Calculated properties

tetragonal Rh-Pd-Zn-Ga compound RhPdZnGa (P4mm), neutral Rh-on-Pd antisite (Rh_{Pd}), 32-atom simulation cell, with respect to the elemental phases by PET-MAD-S 1.6 (machine-learned potential) -> formation energy -0.1 eV
orthorhombic magnesium copper oxide MgCu2O4 (Imma), neutral vacancy on the Cu sublattice (V_{Cu}) (4-fold site), 28-atom simulation cell, with respect to the elemental phases by r2SCAN+D3(BJ)-ATM (remark: doubtful: it includes the strain energy of another functional's geometry) -> formation energy 4.2 eV
Cr5MnSi2 (P-4m2), neutral Cr-on-Si antisite, 32-atom cell, from the pure elements by PET-OMat-S (machine-learned potential) -> formation energy 1.6 eV
tetragonal strontium silver silicide SrAg2Si2 (I4/mmm), neutral vacancy on the Sr sublattice (V_{Sr}), 25-atom simulation cell, with respect to the elemental phases by PBEsol -> formation energy 3.9 eV
monoclinic lanthanum yttrium scandium oxide La2Y2Sc2O9 (Cm), neutral vacancy on the O sublattice (V_{O}) (site 6 of 9), 30-atom simulation cell, with respect to the elemental phases by r2SCAN -> formation energy 6.5 eV
triclinic Sr-Zn-Al compound Sr3Zn3Al (P-1), neutral Zn-on-Sr antisite (Zn_{Sr}) (7-fold site), 28-atom simulation cell, with respect to the elemental phases by r2SCAN -> formation energy 0.8 eV
triclinic K2Sb2SeTe3 (P1), neutral Se-on-Te antisite (Se_{Te}) (site 2 of 3), 32-atom simulation cell, with respect to the elemental phases by r2SCAN -> formation energy -0.4 eV
trigonal MgZn5S4Se2 (P3m1), neutral Se-on-S antisite (Se_{S}) (site 1 of 4), 36-atom simulation cell, with respect to the elemental phases by HSE06 (remark: doubtful: it includes the strain energy of another functional's geometry) -> formation energy 0.2 eV
orthorhombic platinum boride Pt3B (P222_1), neutral H interstitial (H_{i}), supercell of 32 atoms, under platinum-rich conditions by PET-OMAD-S (machine-learned potential) -> formation energy 0.0 eV
Sn3GeSi2 (I-4m2), neutral Sn vacancy (next to 2 Ge and 2 Si), 30-atom cell, from the pure elements by r2SCAN (remark: doubtful: it includes the strain energy of another functional's geometry) -> formation energy 3.6 eV
Mo3VS5Se3 (P3m1), neutral Mo vacancy (site 3 of 3), 36-atom cell, from the pure elements by r2SCAN (remark: doubtful: it includes the strain energy of another functional's geometry) -> formation energy 6.0 eV
trigonal Sr2TeBr2 (P-3m1), neutral vacancy on the Br sublattice (V_{Br}), 30-atom simulation cell, with respect to the elemental phases by r2SCAN+D3(BJ) -> formation energy 4.4 eV
KCdSbCl6 (P312), neutral Sb interstitial, 27-atom cell, from the pure elements by optB88-vdW (remark: doubtful: it includes the strain energy of another functional's geometry) -> formation energy 1.8 eV
rhombohedral RbCd4P2As (R-3m), neutral vacancy on the Rb sublattice (V_{Rb}), 32-atom simulation cell, with respect to the elemental phases by HSE06 (remark: doubtful: it includes the strain energy of another functional's geometry) -> formation energy 2.2 eV
Tl2Cu2ZrS4 (C2/m), neutral S vacancy (3-fold site), 27-atom cell, from the pure elements by r2SCAN -> formation energy 3.4 eV
cubic cesium indium chromium bromide Cs2InCrBr6 (Fm-3m), neutral vacancy on the Br sublattice (V_{Br}), 30-atom simulation cell, with respect to the elemental phases by r2SCAN (remark: not the ground state) -> formation energy 1.9 eV